Simulation summary

We ran PBEsol on HSE06 geometries on the (Ge_Zr–Y_Zr) defect complex in monoclinic zirconium(IV) oxide [No. 14] (charge 0, spin 1/2, about C1 symmetry, nucleus: Zr with 7 O at 2.02 to 2.36 Å, 2.12 Å from the atom with the most spin) (remark: a lower, rearranged state exists; the isotropic part is numerically unsure by about 3 MHz; the isotropic part lacks core polarization) and found that its isotropic hyperfine parameter a for zirconium-91 is 8.24 MHz.